Computed values

[HSE06 hybrid DFT] α-gallium nitride, complex formed by a Li interstitial defect and Li incorporated on the Ga sublattice (Li_i–Li_Ga), lowest-energy configuration for each charge state (remark: not checked against measurements): formation energy relative to the unstrained crystal at -1.5% hydrostatic volume strain, defect charge 0 = 104 meV, formation energy relative to the unstrained crystal at +1.5% hydrostatic volume strain, defect charge 0 = -109 meV, formation enthalpy change of the defect in charge state 0 with -2% equibiaxial strain in the (001) plane = 282 meV, formation enthalpy change of the defect in charge state 0 with +2% equibiaxial strain in the (001) plane = -317 meV, strain-induced shift in formation energy for the lowest-energy defect orientation, uniaxial stress along [100], -1% strain, q = 0 = 32 meV, strain-induced shift in formation energy for the lowest-energy defect orientation, uniaxial stress along [100], +1% strain, q = 0 = -61 meV
[HSE06 hybrid DFT] 3C-gallium phosphide, Ta incorporated on the Ga sublattice (Ta_Ga), lowest-energy configuration for each charge state (remark: not checked against measurements): formation energy relative to the unstrained crystal at -1.5% hydrostatic volume strain, defect charge 0 = 59 meV, formation energy relative to the unstrained crystal at +1.5% hydrostatic volume strain, defect charge 0 = -56 meV, change in defect formation energy at -2% biaxial strain in the (001) plane, most favorable orientation, charge state 0 = 79 meV, change in defect formation energy at +2% biaxial strain in the (001) plane, most favorable orientation, charge state 0 = -95 meV, strain-induced shift in formation energy for the lowest-energy defect orientation, uniaxial stress along [110], -1% strain, q = 0 = 20 meV, strain-induced shift in formation energy for the lowest-energy defect orientation, uniaxial stress along [110], +1% strain, q = 0 = -23 meV
[HSE06 hybrid DFT] cubic diamond (carbon), complex formed by substitutional Sn and substitutional N (Sn_C–N_C), lowest-energy configuration for each charge state: formation energy relative to the unstrained crystal at -1.5% hydrostatic volume strain, defect charge 0 = 787 meV, formation energy relative to the unstrained crystal at +1.5% hydrostatic volume strain, defect charge 0 = -769 meV, change in defect formation energy at -2% biaxial strain in the (001) plane, most favorable orientation, charge state 0 = 1512 meV, change in defect formation energy at +2% biaxial strain in the (001) plane, most favorable orientation, charge state 0 = -1961 meV, strain-induced shift in formation energy for the lowest-energy defect orientation, uniaxial stress along [110], -1% strain, q = 0 = 346 meV, strain-induced shift in formation energy for the lowest-energy defect orientation, uniaxial stress along [110], +1% strain, q = 0 = -573 meV
[HSE06 hybrid DFT] α-alumina, Pt incorporated on the Al sublattice (Pt_Al), lowest-energy configuration for each charge state (remark: the supercell may bias an open shell's anisotropy; not checked against measurements): formation energy relative to the unstrained crystal at -1.5% hydrostatic volume strain, charge -1, Fermi energy at the valence band edge = 305 meV, formation energy relative to the unstrained crystal at +1.5% hydrostatic volume strain, charge -1, Fermi energy at the valence band edge = -296 meV, strain-induced shift in formation energy under -2% in-plane biaxial strain on (001), q = -1, EF = E_VBM = 597 meV, strain-induced shift in formation energy under +2% in-plane biaxial strain on (001), q = -1, EF = E_VBM = -815 meV, change in defect formation energy at -1% strain under uniaxial stress along [100] for charge state -1, most favorable orientation, Fermi level at the VBM = 103 meV, change in defect formation energy at +1% strain under uniaxial stress along [100] for charge state -1, most favorable orientation, Fermi level at the VBM = -145 meV